Calculated properties

zinc silicon nitride (P6̄m2, no. 187) was studied in rVV10, where its bulk elastic modulus equals 106 GPa.
half-Heusler PtHfGe (F4̄3m, no. 216) was studied in PBE, where its bulk elastic modulus equals 151 GPa.